Formula & Symmetry & System & Theory & ²⁷Al C$_Q$ [MHz] & Asymmetry of the EFG tensor & net unpaired spin inside the atomic Voronoi polyhedron [electrons] & net s-electron spin within the atom's projector augmented-wave sphere [electrons] & p-projected spin magnetization within the atom's PAW sphere [electrons] & Integrated d spin density inside the atomic PAW sphere [electrons] \\
\hline
alpha-Al$_2$O$_3$ & R$\bar{3}$c & nitrogen on the oxygen site, charge +2, spin 1/2, about C1 symmetry, nucleus: Al with 5 O at 1.83 to 1.96 Å and 1 N at 2.11 Å, 2.11 Å from the atom with the most spin & HSE & 4.95 & 0.56 & 0.004 & -0.002 & 0.001 & 0.003 \\